DFT results

With harmonic transition-state theory on rev-vdW-DF2, we obtain for the surface step HCl_ads → Cl_ads + H_ads on Mo₃Si(110) (Si-terminated) with 11.8 N per nm² preadsorbed (in-plane cell area 1.35 nm²) (remark: this method missed its lab check on clean surfaces' barriers; the layer has a lower arrangement that the search missed; the surface itself rearranges; counts from the reactant's rearranged layer; the top may be too high, as its layer is in a higher form than the reactant's; may include a further rebuilding of the surface; the barrier may be far too high, as the top wasn't joined to the reactant; any barrier to entering the layer is left out; no saddle, as the path falls straight to the products) a log10(sr) at 300 °C, with sr the reactive sticking coefficient without blocking by the layer of -3.8.
With DFT-r2SCAN, we obtain for Al on Si's site next to F on O's site in Si2N2O (Cmc21) (in its lowest form at each charge) (remark: not checked against measurements) a minimum principal component of the elastic dipole tensor for q = 0 (positive = expansive) of 2.6 eV, an intermediate principal elastic dipole component, charge 0 (sign convention: positive = expansive) of 6.1 eV and a largest principal value of the elastic dipole tensor in charge state 0 (positive for lattice expansion) of 7.2 eV.
With PBEsol ΔSCF on r2SCAN+rVV10 geometries, we obtain for an O atom (bonded to C) of intact adsorbed CO on clean monoclinic ZrO₂(1̄11) surface (coverage 0.75 × 10¹⁴ cm⁻²) (remark: not checked against measurements; less sure, as electrons probably drifted into a level that the hole pulls down) an O 1s XPS chemical shift referenced to the O atom bonded to C in the free CO molecule of -2.25 eV.
Calculations on an O atom (bonded to 2 Ga and 2 Zn; 2.59 Å from the defect) at an O vacancy holding one H (charge -1; as H on metal; the missing O was bonded to 2 Ga and 1 Zn; nearest metals Ga at 1.5 Å, Ga at 1.5 Å, Zn at 2.1 Å, Zn at 3.5 Å and Zn at 3.6 Å) in amorphous In-Ga-Zn oxide (In:Ga:Zn = 1:4:1) with DFT-r2SCAN (remark: such values missed their lab check; a learned potential made the glass; metals trap two of the electrons, and in HSE06 such forms are almost never as stable as charge +1; the sign means little, as η is near 1) yield a ¹⁷O NMR quadrupolar coupling parameter C_Q of -3.08 MHz and an electric field gradient asymmetry parameter of 0.97.
With RPBE//rev-vdW-DF2, we obtain for the reaction Ir(acac)(CO)2* → Ir(CO)2* + acac* on Ir(211) precovered with 1.6 acac per nm² (1.82 nm² cell, acac: acetylacetonate) (remark: the layer rearranges into a higher form than its reference, and a lower one may exist; the layer has a lower arrangement that the search missed; the barrier may be too high, as the path starts above the reactants' lowest state; the search may have missed a lower arrangement of the layer) a reaction barrier measured from the adsorbed reactant of 0.61 eV.
Calculations on the reaction Si3H8* + I* → SiH3SiH2SiH2* + HI* on Si-terminated NbSi2(10-12) precovered with 5.2 I per nm² (1.53 nm² cell) with harmonic transition-state theory on RPBE//rev-vdW-DF2 (remark: the layer rearranges into a higher form than its reference, and a lower one may exist; the barrier may be too high, as the path starts above the reactants' lowest state; the surface itself rearranges) yield a log10 of the reverse reaction rate per site in s⁻¹ at unit coverages and 300 °C of 0.4.
Calculations on H_i in amorphous InGaZnO₄ with a low mass density of 5.24 g/cm³ (168-atom model no. 6, EF = E_CBM, chemical potential from ½H₂) with DD-PBE0 (remark: a learned potential made the glass; not checked against measurements) yield a ΔEf of the most stable configuration among the sites, q = +1 of -0.35 eV.
Calculations on atomic Si adsorbed on stepped Mo(321) (1.8 × 10¹⁴ Si atoms/cm², lowest-energy position) with RPBE on rescaled rev-vdW-DF2 geometries (remark: the same calculation in rev-vdW-DF2 missed its lab check on pure metals) yield an adsorption energy of Si referenced to solid Si, negative if exothermic of -1.48 eV.
With DFT-HSE06, we obtain for a Ti dopant on an Al site next to an Y dopant on an Al site (TiAl–YAl) in wurtzite AlN (P6₃mc) (charge -1, spin 1, about Cs symmetry, nucleus: Al with 4 N at 1.85 to 1.92 Å, 2.87 Å from the atom with the most spin, mean of 2 alike) (remark: the isotropic part lacks core polarization) a smallest-magnitude principal value of the ²⁷Al hyperfine tensor of 4.92 MHz, an intermediate-magnitude principal value of the ²⁷Al hyperfine tensor of 5.25 MHz and a largest-magnitude principal value of the ²⁷Al hyperfine tensor of 6.37 MHz.
With LAK on r2SCAN geometries, we obtain for an O atom (bonded to 1 In, 1 Ga and 1 Zn; 3.60 Å from the defect) at an O vacancy (charge 0; the missing O was bonded to 1 In, 1 Ga and 1 Zn; nearest metals Ga at 1.7 Å, In at 1.8 Å, Zn at 1.9 Å, Ga at 3.7 Å and In at 4.0 Å) in amorphous oxide with a metal composition of In:Ga:Zn = 1:2:1 (remark: such values missed their lab check; a learned potential made the glass) a ¹⁷O NMR quadrupolar coupling parameter C_Q of 5.05 MHz.
With rev-vdW-DF2, we obtain for Si₂Cl₆ on Si-terminated C54 TiSi₂(111) with preadsorbed CH₃ (8.8 nm⁻²) (in-plane cell area 1.36 nm²) (remark: the surface itself rearranges; may include a further rebuilding of the surface) a net charge of the adsorbed species by Bader analysis of -0.01 e, a ΔΦ_ads of -0.02 eV and an ω_max of the adsorbate (harmonic) of 593 cm⁻¹.
Calculations on a K dopant on an Al site (KAl) in tetragonal ordered Ga₀.₅Al₀.₅Sb (P4̄m2) (ordered alloy, at the chemical-potential limit that minimizes the defect formation energy, μ_K = -1.19 eV and μ_Al = -0.4 eV referenced to the elements) with r2SCAN+rVV10 with HSE06 band edges (remark: not converged with the cell's size; not checked against measurements) yield an E_f(q = -1, EF = E_VBM) of 3.98 eV, an E_f(q = -2, EF = E_VBM) of 4.45 eV and a formation energy (EF = Eg/2) of 3.35 eV.
Calculations on a F dopant on an O site next to a F dopant on an O site (FO–FO) in rutile (TiO₂) (charge +1, spin 1/2, about C1 symmetry, nucleus: O with 3 Ti at 1.86 to 2.02 Å, 2.02 Å from the atom with the most spin) with PBEsol on HSE06 geometries (remark: this charge is never the stable one) yield a ¹⁷O isotropic hyperfine coupling constant of 4.01 MHz, a uniaxial hyperfine constant b of the oxygen-17 nucleus (A∥ = a + 2b) of -1.71 MHz and a local spin population from Voronoi analysis of 0.010 electrons.
Calculations on cleavage through a sheet of S on Si sites in the (111) plane of CoSi2 (Fm-3m) (fluorite-type structure, 2.05 S per nm² or 1 per 4 primitive cells of the plane, neutral cell, cut between atomic planes 1.53 Å apart, with Si outermost on both sides) with PBEsol on rescaled r2SCAN geometries (remark: not checked against measurements) yield a relaxed ΔW_sep per S atom (bulk-to-surface E_seg, negative if embrittling) of -1.71 eV, a relative change in relaxed work of separation with respect to the pure crystal of -16.3 % and a Griffith work of fracture after relaxation (both fracture surfaces together) of 2.86 J/m².
Calculations on Mg on Zn's site next to Si on Zn's site in wurtzite ZnO (P63mc) (charge +2, Cs symmetry, local vibrational mode: the 7th highest of 9 found about its light atoms, in a phonon gap) with DFT-r2SCAN (remark: its lab check passed, but had no case like this; further local modes may be missing) yield a change in harmonic vibrational wavenumber when magnesium-26 replaces magnesium-24 in the defect center of -3.3 cm⁻¹.
Calculations on the pre-reaction complex of the gas-phase protolysis TiI₄ + CH₃C(O)OH → Ti(CH₃C(O)O)I3 + HI (singlet spin state) with ωB97M-V//ωB97X-D3(BJ) (remark: not checked against measurements) yield a ΔH_298 with respect to the isolated reactants of -44.5 kJ mol⁻¹.